When the band of the Si-O stretch of OH bonded to Si (mixed with the motion of the slab's own bonds; 4 modes per cell) at the reacting site before the step O-H* + SiH3(NiPr2) → O-SiH3* + HNiPr2 on amorphous SiO2 with 4.1 OH/nm² (cell area 1.5 nm²) is calculated with r²SCAN+rVV10 (remark: such values missed their lab check in r2SCAN+rVV10; one small patch, and a learned potential made the glass), the position of the band's lowest-lying mode in the harmonic approximation is 947 cm⁻¹, the harmonic frequency ω of the band's highest-frequency mode is 987 cm⁻¹, the harmonic vibrational frequency for an electric field normal to the surface is 978 cm⁻¹ and the ω_harm (E ∥ surface) is 970 cm⁻¹.